Calculated properties

Task: estimate the PET-OMat-S (machine-learned potential) result for P substituting for S in Y2S2Se (space group Immm) (1 in 14).
Answer: ΔE_sub 2.6 eV

Task: estimate the MS0 result for a (1 1 0) slab of Mo5Ta4 (space group I4/mmm) (13.6 Å thin film) (remark: doubtful: it includes the strain energy of another functional's geometry).
Answer: surface energy γ 2.8 J m-2